Computed values

At the PW6B95-D3(BJ)//ωB97X-D3(BJ) level, an intermediate of the gas-phase oxidative addition Ru(Me-amd)2(CO) + CH4 → RuH(Me-amd)2(CH3)(CO) (singlet, with both the old and the new bonds; Me-amd: N,N'-dimethylacetamidinate) (remark: not checked against measurements) shows a ΔH(298 K) relative to separated reactants of -5.0 kJ mol⁻¹.
At the PBE0-D3(BJ)//ωB97X-D3(BJ) level, the initial complex formed between Pt(NH2)F5 and NH3 in the gas phase before protolytic cleavage to Pt(NH2)2F4 and HF (triplet state) (remark: not checked against measurements; strong spin-orbit coupling is left out) shows a ΔH(298 K) relative to separated reactants of -111.9 kJ mol⁻¹.
According to PW6B95-D3(BJ)//ωB97X-D3(BJ), the MoClF4···BCl2F product complex formed by gas-phase ligand exchange between MoF5 and BCl3 (calculated as a doublet) (remark: not checked against measurements) has a ΔH(298 K) relative to separated reactants of -73.9 kJ mol⁻¹.
According to r2SCAN-D4//ωB97X-D3(BJ), the WO2(C2H5)Cl···Al(C2H5)2Cl product complex formed by gas-phase ligand exchange between WO2Cl2 and Al(C2H5)3 (calculated as a singlet) (remark: not checked against measurements) has a ΔH(298 K) relative to separated reactants of -187.1 kJ mol⁻¹.
At the r2SCAN-D4//ωB97X-D3(BJ) level, the product complex of the gas-phase protolysis MoH(O)2Cl + H2 → MoH2(O)2 + HCl (singlet) (remark: not checked against measurements) shows a ΔH(298 K) relative to separated reactants of 119.9 kJ mol⁻¹.
At the r2SCAN-D4//ωB97X-D3(BJ) level, the entrance-channel complex of the gas-phase GaH2(CH3) + BH3 → GaH3 + BH2CH3 exchange reaction (calculated as a singlet) (remark: not checked against measurements) shows a ΔH(298 K) relative to separated reactants of -161.6 kJ mol⁻¹.
At the PBE0-D3(BJ)//ωB97X-D3(BJ) level, the reactant complex of the gas-phase reaction Hf(CH3O)(MeCp)2(CH3) + Si(O)(OSiH3)2 → Hf(OSi(CH3)(OSiH3)2)(CH3O)(MeCp)2 (singlet; second reactant: a molecular model of a silanone, which is an Si=O; surface modeled: silica) (remark: not checked against measurements) shows a ΔH(298 K) relative to separated reactants of -113.8 kJ mol⁻¹.
At the r2SCAN-D4//ωB97X-D3(BJ) level, the reactant complex of the gas-phase abstraction Ru(cymene)(tmm) + CH3 → Ru(cyclo[C(CH(CH3)2)CHCHC(CH2)CHCH])(tmm) + CH4 (doublet; cymene: p-cymene, tmm: trimethylenemethane) (remark: not checked against measurements) shows a ΔH(298 K) relative to separated reactants of -2.9 kJ mol⁻¹.
According to ωB97M-V//ωB97X-D3(BJ), the product complex of the gas-phase ligand exchange Sc(N(CH3)2)3 + SiH2Cl2 → Sc(N(CH3)2)2Cl + SiH2ClN(CH3)2 (singlet) (remark: not checked against measurements) has a ΔH(298 K) relative to separated reactants of -229.6 kJ mol⁻¹.
According to r2SCAN-D4//ωB97X-D3(BJ), the reactant complex of the gas-phase insertion NbH3Cp2 + SiCl2 → NbH2(SiHCl2)Cp2 (calculated as a singlet) (remark: not checked against measurements) has a ΔH(298 K) relative to separated reactants of -88.5 kJ mol⁻¹.
At the PBE0-D3(BJ)//ωB97X-D3(BJ) level, the product complex of the gas-phase ligand exchange Rh(acac)(cod) + SiH(CH3)3 → RhH(cod) + Si(CH3)3(OC(CH3)(CHC(CH3)(O))) (singlet; acac: acetylacetonate, cod: 1,5-cyclooctadiene) (remark: not checked against measurements) shows a ΔH(298 K) relative to separated reactants of 20.7 kJ mol⁻¹.
According to r2SCAN-D4//ωB97X-D3(BJ), the product complex of the gas-phase protolysis Cu(P(CH3)3)Cp + CH3OH → Cu(P(CH3)3)(CH3O) + CpH (calculated as a singlet) (remark: not checked against measurements) has a ΔH(298 K) relative to separated reactants of 19.9 kJ mol⁻¹.
At the PW6B95-D3(BJ)//ωB97X-D3(BJ) level, the product complex of the gas-phase silylation Rh(Me-amd)(CO)2 + SiH4 → Rh(SiH3)(CO)2 + HMe-amd (singlet; HMe-amd: N,N'-dimethylacetamidine, Me-amd: N,N'-dimethylacetamidinate) (remark: not checked against measurements) shows a ΔH(298 K) relative to separated reactants of -66.6 kJ mol⁻¹.
At the PBE0-D3(BJ)//ωB97X-D3(BJ) level, the initial complex formed between Ta(CH3O)Cl4 and CH3OH in the gas phase before protolytic cleavage to Ta(CH3O)2Cl3 and HCl (calculated as a singlet) (remark: not checked against measurements) shows a ΔH(298 K) relative to separated reactants of -86.8 kJ mol⁻¹.
At the r2SCAN-D4//ωB97X-D3(BJ) level, the initial complex formed between Si(OCH3)4 and HCOOH in the gas phase before protolytic cleavage to Si(OCH3)3(OCHO) and CH3OH (calculated as a singlet) (remark: not checked against measurements) shows a ΔH(298 K) relative to separated reactants of -37.6 kJ mol⁻¹.
According to PW6B95-D3(BJ)//ωB97X-D3(BJ), the reactant complex of the gas-phase oxidative addition Ru(C2H5)Cp(CO) + HF → RuH(C2H5)CpF(CO) (calculated as a singlet) (remark: not checked against measurements) has a ΔH(298 K) relative to separated reactants of -32.4 kJ mol⁻¹.
At the r2SCAN-D4//ωB97X-D3(BJ) level, the product complex of the gas-phase ligand exchange Nb(N(CH3)2)5 + Si2H6 → NbH(N(CH3)2)4 + CH3N(CH3)SiH2SiH3 (calculated as a singlet) (remark: not checked against measurements) shows a ΔH(298 K) relative to separated reactants of 10.3 kJ mol⁻¹.
At the r2SCAN-D4//ωB97X-D3(BJ) level, the product complex of the gas-phase ligand exchange ZrCl4 + Al(N(CH3)2)3 → Zr(N(CH3)2)Cl3 + Al(N(CH3)2)2Cl (singlet) (remark: not checked against measurements) shows a ΔH(298 K) relative to separated reactants of -182.6 kJ mol⁻¹.
According to PBE0-D3(BJ)//ωB97X-D3(BJ), the reactant complex of the gas-phase protolysis Ta(CH3)2(NH2)Cl2 + NH3 → Ta(CH3)(NH2)2Cl2 + CH4 (singlet) (remark: not checked against measurements) has a ΔH(298 K) relative to separated reactants of -62.8 kJ mol⁻¹.
At the PBE0-D3(BJ)//ωB97X-D3(BJ) level, the reactant complex of the gas-phase protolysis ScCl3 + HBr → ScBrCl2 + HCl (singlet) (remark: not checked against measurements) shows a ΔH(298 K) relative to separated reactants of -56.6 kJ mol⁻¹.
According to PW6B95-D3(BJ)//ωB97X-D3(BJ), the product complex in the MoO2F + SiCl3F abstraction channel of the gas-phase MoO2F2 + SiCl3 reaction (calculated as a doublet) (remark: not checked against measurements) has a ΔH(298 K) relative to separated reactants of -105.5 kJ mol⁻¹.
According to ωB97M-V//ωB97X-D3(BJ), the reactant complex of the gas-phase insertion WH2Cp2 + GeH2 → WH(GeH3)Cp2 (calculated as a singlet) (remark: not checked against measurements) has a ΔH(298 K) relative to separated reactants of -89.7 kJ mol⁻¹.
At the r2SCAN-D4//ωB97X-D3(BJ) level, the reactant complex of the gas-phase abstraction Ir(Me-amd)(CO)2 + Cl → Ir(CH3NC(CH2)NCH3)(CO)2 + HCl (doublet; Me-amd: N,N'-dimethylacetamidinate) (remark: not checked against measurements) shows a ΔH(298 K) relative to separated reactants of -192.4 kJ mol⁻¹.
According to PW6B95-D3(BJ)//ωB97X-D3(BJ), the product complex of the gas-phase protolysis Al(CH3CH(CH3)O)(CH3)2 + CH3SH → Al(CH3S)(CH3)2 + CH3CH(CH3)OH (calculated as a singlet) (remark: not checked against measurements) has a ΔH(298 K) relative to separated reactants of -58.2 kJ mol⁻¹.